CsLiCdP$_2$O$_7$(210) surface (Pmc2$_1$), terminated by a half layer of O over a half layer of Cs$_2$Li$_4$O$_4$, a half layer of O and O by r2SCAN → filled surface states above valence top 1.33 eV, empty surface states below conduction bottom 0.38 eV, tensile surface stress averaged over directions -0.3 N/m
Ba$_2$Ga$_6$O$_{11}$ (Pnnm), C incorporated on the O sublattice (C$_{O}$), Wyckoff position 8h (0.14, 0.95, 0.16) by HSE06 (remark: further charges may be stable) → transition level above valence band (-1/-2) 4.04 eV, transition level below conduction band (-1/-2) 0.50 eV
Sr$_2$Ru$_3$O$_8$(110) surface (C2/m), terminated by O over O and Sr by r2SCAN → surface energy 1.01 J/m²
K$_2$LiAlP$_2$ (Ibam), Ba incorporated on the K sublattice (Ba$_{K}$) by r2SCAN with HSE06 band edges (remark: further charges may be stable) → emission width at 300 K (hole capture at charge 0) 0.31 eV